First-principles data

We ran DFT-PBE on the (100) surface of Ga6P3Sb2As in C2 (12.3 Å film) and found that its ionization energy is 4.86 eV.
When the ordered Cd0.5Zn0.5S0.75Te0.25(11-20) surface in P3m1 (10.1 Å film) is calculated with PBEsol+D3, the ionization energy is 5.19 eV.
We ran DFT-HSE06 on Ge2ScBiSb2Te8 in R3m (remark: doubtful: it includes the strain energy of another functional's geometry) and found that its energy of mixing from GeBiSbTe4 and GeScSbTe4 in the R3m structure is 6.460 meV/atom.
When a neutral palladium vacancy in PtPdGe2 in Pmn21 (32-atom cell, from the pure elements) is calculated with SevenNet-0 (machine-learned potential), the formation energy is 1.07 eV.